Computed values

| Formula | Symmetry | Method | Remark | Mixing energy relative to TiGe2 and MoGe2 in the Pnma structure [meV per atom] |
|---|---|---|---|---|
| TiMo3Ge8 | Pm | PET-OMAD-S (machine-learned potential) | - | 9.528 |
| monoclinic Ti3MoGe8 (titanium molybdenum germanide) | Pm, #6 | rVV10 | doubtful: it includes the strain energy of another functional's geometry | 47.60 |